Simulation summary

When an O atom (bonded to 2 In and 2 Zn at 1.97 to 2.35 Å) in InGaZnO$_{4}$ (amorphous, quench rate = 270 K/ps) (melt-quench model no. 4, without defects) is calculated with HSE06 on r2SCAN geometries (remark: such values missed their lab check; a learned potential made the glass), the nuclear quadrupole coupling constant C_Q of ¹⁷O is 2.97 MHz.